formula; space group; system; method; result
MgNiO₂; Pnnm; -; r2SCAN+U; D_calc 5.14 g/cc
Ca3Fe2B4C4As2; C2; -; DFT (r2SCAN); "D_calc 3.99 g/cc; signed distance to the hull of all other phases (positive above) 76 meV atom⁻¹; crystal binding energy relative to isolated atoms 5.60 eV/atom; density of states at the Fermi level 0.06 per eV per atom"
NaBC₂O₆; I-42d; -; hybrid DFT (HSE06); computed band gap E_g 6.83 eV
GaTiO₃; Pbam; -; r2SCAN+U; enthalpy of formation -2.66 eV/atom
SrCuZnF7; Imma; -; DFT (r2SCAN); "D_calc 4.22 g/cc; signed distance to the hull of all other phases (positive above) 14 meV atom⁻¹; crystal binding energy relative to isolated atoms 4.03 eV/atom"
Pd₅As₃; Pmmn; -; r2SCAN+rVV10; cell volume per atom 16.2 Å3/atom
NiZrWN₄; P1; -; DFT (r2SCAN); magnetic moment 0.00 μB/atom
Fe₆AlGe; P4/mmm; -; DFT (r2SCAN); "maximum magnetic moment on an individual atom 2.65 μB; saturation magnetisation μ_0M_s 1.77 T; Fermi-level spin polarization magnitude 26 %; energy gain of the FM state over the most stable alternative spin configuration 115 meV per magnetic atom"
GaBN₂; Pm; -; DFT (r2SCAN); "D_calc 4.44 g/cc; signed distance to the hull of all other phases (positive above) 177 meV atom⁻¹; crystal binding energy relative to isolated atoms 5.49 eV/atom"
HfW₂O₅; Cmcm; -; r2SCAN+U; magnetic moment 0.00 μB/atom
SrLa2MnAl2O9; P4/nmm; -; hybrid DFT (HSE06); "maximum magnetic moment on an individual atom 2.51 μB; saturation magnetisation μ_0M_s 0.00 T; energy gain of the FM state over the most stable alternative spin configuration -9 meV per magnetic atom"
Nb₂O₃; R-3c; -; DFT-PBEsol; computed band gap E_g 0.00 eV
HfTi₇; P6₃/mmc; -; DFT (r2SCAN); "D_calc 5.85 g/cc; signed distance to the hull of all other phases (positive above) 92 meV atom⁻¹; crystal binding energy relative to isolated atoms 4.81 eV/atom; density of states at the Fermi level 1.18 per eV per atom"
In3GaAl4As8; P-42m; -; DFT (r2SCAN); enthalpy of formation -0.50 eV/atom
Cd3RhO6; Ia-3; -; DFT (r2SCAN); cell volume per atom 13.0 Å3/atom
LaMg3N3; Pnma; no spin; DFT (r2SCAN); "D_calc 4.17 g/cc; crystal binding energy relative to isolated atoms 4.31 eV/atom"
Mn(SO4)F; C2/c; -; r2SCAN+U; cell volume per atom 11.9 Å3/atom
Rb₅GeO₃(NH)(NH₂); P-1; -; B3LYP; cell volume per atom 19.4 Å3/atom
MgNi₄Zn₃; I4/mmm; -; DFT (r2SCAN); magnetic moment 0.00 μB/atom
WFe5B2; I4/mcm; -; DFT (r2SCAN); cell volume per atom 11.1 Å3/atom
InGa2AlO6; R3; -; r2SCAN+rVV10; "D_calc 6.31 g/cc; signed distance to the hull of all other phases (positive above) 50 meV atom⁻¹; crystal binding energy relative to isolated atoms 5.30 eV/atom"
Mg₃IrO₆; R-3; -; DFT (r2SCAN); bulk elastic modulus 159 GPa
Ag₂Th₂N₂TeSe; R3m; -; hybrid DFT (HSE06); computed band gap E_g 0.90 eV
Hf₇Si; Pca2₁; -; DFT (r2SCAN); enthalpy of formation -0.23 eV/atom